ferroelectric orthorhombic HfO2, nearest-neighbor C_O–F_O pair, charge +2, spin 1/2, on the O site with 3 Hf at a mean 2.10 Å and the O site with 3 Hf at a mean 2.10 Å, about C1 symmetry, nucleus: O with 1 C at 1.43 Å and 2 Hf at 2.06 to 2.19 Å, 1.43 Å from the atom with the most spin | DD-PBE0 on HSE06 geometries (remark: the electron may be partly the host's own) | isotropic ¹⁷O hyperfine coupling a: -15.8 MHz | axial ¹⁷O hyperfine coupling b (A∥ = a + 2b): -23.2 MHz | quadrupole coupling eQVzz/h of ¹⁷O: -6.84 MHz | net spin on the atom (in its Voronoi cell): 0.133 electrons
HfZrO4 (Pc), Ga on Hf's site next to interstitial H, polar orthorhombic phase, Hf and Zr in alternate (001) planes, charge +1, spin 1/2, about C1 symmetry, nucleus: O with 2 Hf at 2.05 to 2.12 Å and 1 Zr at 2.16 Å, 4.86 Å from the atom with the most spin | PBEsol on HSE06 geometries (remark: a lower, rearranged state exists) | isotropic ¹⁷O hyperfine coupling a: -3.32 MHz | axial ¹⁷O hyperfine coupling b (A∥ = a + 2b): -7.31 MHz | quadrupole coupling eQVzz/h of ¹⁷O: 0.72 MHz | net spin on the atom (in its Voronoi cell): 0.046 electrons
cubic Y2O3 (Ia-3), Zr on Y's site next to interstitial O, charge 0, spin 1/2, on the Y site with 6 O at a mean 2.28 Å, about C1 symmetry, nucleus: O with 1 Zr at 2.12 Å, 1 O at 2.17 Å and 3 Y at 2.30 to 2.52 Å, part of the defect and with the most spin | DD-PBE0 on HSE06 geometries (remark: this charge is never the stable one) | isotropic ¹⁷O hyperfine coupling a: -54.3 MHz | axial ¹⁷O hyperfine coupling b (A∥ = a + 2b): -96.4 MHz | quadrupole coupling eQVzz/h of ¹⁷O: -10.9 MHz | net spin on the atom (in its Voronoi cell): 0.612 electrons
α-quartz SiO2 (P3221), Zr on Si's site next to Zr on Si's site, charge +1, spin 1/2, about C1 symmetry, nucleus: O with 2 Zr at 2.10 to 2.17 Å, with the most spin | DD-PBE0 on HSE06 geometries | isotropic ¹⁷O hyperfine coupling a: -51.2 MHz | axial ¹⁷O hyperfine coupling b (A∥ = a + 2b): -133 MHz | quadrupole coupling eQVzz/h of ¹⁷O: -15.8 MHz | net spin on the atom (in its Voronoi cell): 0.933 electrons
monoclinic Ga2O3, nearest-neighbor C_O–Fe_Ga pair, charge +1, spin 2, on the Ga site with 6 O at a mean 2.00 Å and the O site with 3 Ga at a mean 1.87 Å, about Cs symmetry, nucleus: O with 3 Ga at 1.83 to 2.08 Å and 1 Fe at 2.10 Å, 2.1 Å from the atom with the most spin, mean of 2 alike | HSE (remark: may be spin-contaminated) | isotropic ¹⁷O hyperfine coupling a: -10.2 MHz | axial ¹⁷O hyperfine coupling b (A∥ = a + 2b): -2.30 MHz | quadrupole coupling eQVzz/h of ¹⁷O: -2.61 MHz | field-gradient asymmetry η: 0.22 | net spin on the atom (in its Voronoi cell): 0.043 electrons | net s spin on the atom (in its PAW sphere): 0.005 electrons
tetragonal SrTiO3 (I4/mcm), Ru on Ti's site, charge +2, spin 1, about C1 symmetry, nucleus: O with 1 Ru at 1.91 Å, 1 Ti at 2.09 Å and 3 Sr at 2.75 to 2.79 Å, 1.91 Å from the atom with the most spin | PBEsol on HSE06 geometries (remark: some of the distortion may be the host's own) | isotropic ¹⁷O hyperfine coupling a: -1.96 MHz | axial ¹⁷O hyperfine coupling b (A∥ = a + 2b): 7.01 MHz | quadrupole coupling eQVzz/h of ¹⁷O: -4.24 MHz | net spin on the atom (in its Voronoi cell): 0.188 electrons
OZn, Rh_Zn center, charge 0, spin 3/2, about C3v symmetry, nucleus: O with 4 Zn at 1.96 to 1.98 Å, 4.99 Å from the atom with the most spin, mean of 3 alike | HSE | isotropic ¹⁷O hyperfine coupling a: -0.83 MHz | axial ¹⁷O hyperfine coupling b (A∥ = a + 2b): -0.20 MHz | quadrupole coupling eQVzz/h of ¹⁷O: 0.25 MHz | field-gradient asymmetry η: 0.01 | net spin on the atom (in its Voronoi cell): 0.002 electrons | net p spin on the atom (in its PAW sphere): 0.002 electrons
corundum (Al2O3), vanadium-on-Al substitution, charge +1, spin 1/2, about C1 symmetry, nucleus: O with 1 V at 1.80 Å and 3 Al at 1.91 to 2.07 Å, 1.8 Å from the atom with the most spin | HSE | isotropic ¹⁷O hyperfine coupling a: 5.39 MHz | axial ¹⁷O hyperfine coupling b (A∥ = a + 2b): 1.03 MHz | quadrupole coupling eQVzz/h of ¹⁷O: 1.80 MHz | field-gradient asymmetry η: 0.75 | net spin on the atom (in its Voronoi cell): -0.025 electrons | net s spin on the atom (in its PAW sphere): -0.001 electrons
MgO, nearest-neighbor B_Mg–F_O pair, charge -1, spin 1/2, about Cs symmetry, nucleus: O with 6 Mg at 2.09 to 2.13 Å, 3.02 Å from the atom with the most spin, mean of 2 alike | PBEsol on HSE06 geometries | isotropic ¹⁷O hyperfine coupling a: -11.2 MHz | axial ¹⁷O hyperfine coupling b (A∥ = a + 2b): -1.80 MHz | quadrupole coupling eQVzz/h of ¹⁷O: 0.29 MHz | net spin on the atom (in its Voronoi cell): 0.013 electrons
zircon-type HfO4Si, nearest-neighbor Al_Si–F_O pair, charge -1, spin 1/2, about Cs symmetry, nucleus: O with 1 Si at 1.60 Å and 2 Hf at 2.18 to 2.19 Å, 2.18 Å from the atom with the most spin, mean of 2 alike | HSE (remark: this charge is never the stable one) | isotropic ¹⁷O hyperfine coupling a: 7.66 MHz | axial ¹⁷O hyperfine coupling b (A∥ = a + 2b): -1.76 MHz | net spin on the atom (in its Voronoi cell): 0.047 electrons | net s spin on the atom (in its PAW sphere): -0.001 electrons
m-O2Zr, Pb_Zr center, charge -1, spin 1/2, about C1 symmetry, nucleus: O with 3 Zr at 2.13 to 2.21 Å and 1 Pb at 2.31 Å, 2.31 Å from the atom with the most spin | PBEsol on HSE06 geometries (remark: this charge is never the stable one) | isotropic ¹⁷O hyperfine coupling a: -56.2 MHz | axial ¹⁷O hyperfine coupling b (A∥ = a + 2b): -15.2 MHz | quadrupole coupling eQVzz/h of ¹⁷O: -1.31 MHz | net spin on the atom (in its Voronoi cell): 0.104 electrons
rutile GeO2 (P42/mnm), Y_Ge center, charge +1, spin 1, about C2v symmetry, nucleus: O with 2 Ge at 1.82 Å and 1 Y at 2.11 Å, 2.88 Å from the atom with the most spin, mean of 2 alike | r2SCAN on HSE06 geometries (remark: in a test radical the isotropic part was over 25% off the all-electron value) | isotropic ¹⁷O hyperfine coupling a: -2.35 MHz | axial ¹⁷O hyperfine coupling b (A∥ = a + 2b): -2.04 MHz
rutile (O2Ti), Ag_Ti center, charge -2, spin 1/2, about C2h symmetry, nucleus: O with 2 Ti at 1.81 to 1.85 Å and 1 Ag at 2.30 Å, 2.3 Å from the atom with the most spin, mean of 2 alike | r2SCAN on HSE06 geometries (remark: in a test radical the isotropic part was over 25% off the all-electron value) | isotropic ¹⁷O hyperfine coupling a: -4.81 MHz | axial ¹⁷O hyperfine coupling b (A∥ = a + 2b): -4.77 MHz
N2OSi2 (Cmc21), nearest-neighbor C_N–P_Si pair, charge +1, spin 1/2, about C1 symmetry, nucleus: O with 2 Si at 1.61 to 1.63 Å, 2.79 Å from the atom with the most spin | DD-PBE0 on HSE06 geometries | isotropic ¹⁷O hyperfine coupling a: -0.81 MHz | axial ¹⁷O hyperfine coupling b (A∥ = a + 2b): -2.51 MHz | quadrupole coupling eQVzz/h of ¹⁷O: -5.25 MHz | net spin on the atom (in its Voronoi cell): 0.013 electrons
hexagonal La2O3 (P-3m1), Mn on La's site, charge 0, spin 2, about C1 symmetry, nucleus: O with 1 Mn at 1.89 Å and 3 La at 2.41 to 2.53 Å, 1.89 Å from the atom with the most spin, mean of 2 alike | PBEsol on HSE06 geometries | isotropic ¹⁷O hyperfine coupling a: -0.12 MHz | axial ¹⁷O hyperfine coupling b (A∥ = a + 2b): 2.31 MHz | quadrupole coupling eQVzz/h of ¹⁷O: -2.57 MHz | net spin on the atom (in its Voronoi cell): 0.074 electrons
zircon-type O4SiZr, nearest-neighbor Al_Si–Al_Si pair, charge -1, spin 1/2, about Cs symmetry, nucleus: O with 1 Al at 1.81 Å and 2 Zr at 2.22 to 2.34 Å, with the most spin | r2SCAN on HSE06 geometries (remark: this charge is never the stable one; in a test radical the isotropic part was over 25% off the all-electron value) | isotropic ¹⁷O hyperfine coupling a: -76.3 MHz | axial ¹⁷O hyperfine coupling b (A∥ = a + 2b): -97.8 MHz